## CaC6 (R-3m)
Meep, on r²SCAN results
ER of the wire-grid polarizer (WGP) at 193 nm: 5.7 dB
WGP transmittance at 193 nm: 43 %